{"formula": "zinc-blende ZnTe", "case": "Cd_Zn defect", "xc": "r²SCAN+rVV10", "Bader charge of the Cd atom in charge state 0 [e]": 0.56}
{"formula": "adsorbate-free GaAs(111)A in its (2×2) phase", "case": "neutral Cd atom on Ga's site, 1.66 nm² cell", "xc": "r²SCAN+rVV10", "Bader charge of Cd in the top atomic layer [e]": 0.48, "Bader atomic charge of Cd in layer 3 [e]": 0.49, "net Bader charge on the Cd atom, fifth atomic layer [e]": 0.52}
{"formula": "ordered In₀.₂₅Al₀.₇₅As", "sg": "P4̄3m, cubic", "case": "Cd_In defect, an ordered alloy", "xc": "r2SCAN", "Bader charge of the Cd atom in charge state 0 [e]": 0.53, "Bader charge of the Cd atom in charge state -1 [e]": 0.53}